First-principles data

When EuSn2P2 (R-3m) is calculated with r2SCAN+rVV10, the states at the Fermi level per eV per atom of its element (Eu 5d) is 0.14, the states at the Fermi level per eV per atom of its element (Eu 4f) is 0.11, the states at the Fermi level per eV per atom of its element (Sn 5s) is 0.024, the states at the Fermi level per eV per atom of its element (Sn 5p) is 0.028 and the states at the Fermi level per eV per atom of its element (P 3p) is 0.065.
We ran r²SCAN on FePt6Zn5 (Immm) and found that its states at the Fermi level per eV per atom of its element (Fe 3d) is 0.79, its states at the Fermi level per eV per atom of its element (Pt 5d) is 0.19 and its states at the Fermi level per eV per atom of its element (Zn 3d) is 0.007.
We ran r²SCAN on Ba2Au6SiBi (R-3m) and found that its states at the Fermi level per eV per atom of its element (Ba 5d) is 0.31, its states at the Fermi level per eV per atom of its element (Au 5d) is 0.046, its states at the Fermi level per eV per atom of its element (Si 3p) is 0.30, its states at the Fermi level per eV per atom of its element (Bi 6s) is 0.026 and its states at the Fermi level per eV per atom of its element (Bi 6p) is 0.30.
When Pd2Pt3Ga2 (C2/m) is calculated with r²SCAN, the states at the Fermi level per eV per atom of its element (Pd 4d) is 0.31, the states at the Fermi level per eV per atom of its element (Pt 5d) is 0.48, the states at the Fermi level per eV per atom of its element (Ga 4s) is 0.060 and the states at the Fermi level per eV per atom of its element (Ga 4p) is 0.31.
When Er2Au2In (P4/mbm) is calculated with r²SCAN, the states at the Fermi level per eV per atom of its element (Er 5d) is 0.77, the states at the Fermi level per eV per atom of its element (Au 5d) is 0.066, the states at the Fermi level per eV per atom of its element (In 5s) is 0.037 and the states at the Fermi level per eV per atom of its element (In 5p) is 0.42.
We ran r²SCAN on Rb4IrF10 (I4/m) and found that its states at the Fermi level per eV per atom of its element (Ir 5d) is 3.76 and its states at the Fermi level per eV per atom of its element (F 2p) is 0.46.
We ran r²SCAN on Sr2AgAu3Al4 (P-4m2) and found that its states at the Fermi level per eV per atom of its element (Sr 4d) is 0.58, its states at the Fermi level per eV per atom of its element (Ag 4d) is 0.067, its states at the Fermi level per eV per atom of its element (Au 5d) is 0.092 and its states at the Fermi level per eV per atom of its element (Al 3p) is 0.58.
We ran r2SCAN+rVV10 on Tl2In2Se3 (C2/m) and found that its states at the Fermi level per eV per atom of its element (Tl 6s) is 0.001, its states at the Fermi level per eV per atom of its element (Tl 6p) is 0.013, its states at the Fermi level per eV per atom of its element (In 5s) is 0.001, its states at the Fermi level per eV per atom of its element (In 5p) is 0.006 and its states at the Fermi level per eV per atom of its element (Se 4p) is 0.003.